{"compound": "Al1 B1 In2 N4 (100) surface", "space_group": "I-4", "system": "thickness t = 4.6 Å", "method": "DFT-PBEsol", "mean nearest-neighbour (NN) spacing [Å]": 1.752, "slab thickness between the outermost nuclei [Å]": 3.105, "smallest interatomic separation [Å]": 1.519}
{"compound": "RuRhAl2", "space_group": "P4/mmm", "system": "(110) surface, 4.2 Å film", "method": "DFT (r2SCAN)", "WF [eV]": 4.79}
{"compound": "Sb4 Se3 Te3", "space_group": "Cm", "system": "two-dimensional crystal, 1 ML", "method": "PBE+D3(BJ)", "cleavage energy Ecl [J/m2]": 0.43}
{"compound": "As1 P1 Ta2", "space_group": "P-6m2", "method": "SevenNet-l3i5 (machine-learned potential)", "G_VRH [GPa]": 92.41, "Hill-averaged Young's modulus [GPa]": 229.6, "elastic stiffness coefficient c11 [GPa]": 209.5, "elastic stiffness coefficient c12 [GPa]": 77.53, "elastic stiffness coefficient c13 [GPa]": 122.2, "elastic stiffness coefficient c33 [GPa]": 338.4}